Within rev-vdW-DF2 on r²SCAN+rVV10 geometries, one Ne atom on a free-standing trigonal prismatic (1H) MoSe2 monolayer with one top-plane Se atom removed (remark: r2SCAN+rVV10 missed its lab check on the few such cases measured; bonds of the sheet break open; new bonds form within the sheet; partly strain, at r2SCAN+rVV10's lattice constant) is found to have a permeation transition-state energy relative to the gas phase of 6.30 eV, an activation energy Ea for passing through the sheet, starting from the upper-side physisorption well of 6.36 eV and an overall translocation barrier relative to the in-pore binding site of 3.95 eV.

a lone NH3 molecule on free-standing 2D h-BN with an 16-atom vacancy of four rings in a pyrene arrangement, the pore rim of 10 atoms each carrying one H (the relaxed defect's two sides differ, and one is called the upper) was studied in rev-vdW-DF2 on r²SCAN+rVV10 geometries (remark: r2SCAN+rVV10 missed its lab check on the few such cases measured; partly strain, at r2SCAN+rVV10's lattice constant; only a gas that has settled in a well meets a barrier), where its permeation transition-state energy relative to the gas phase equals -0.27 eV.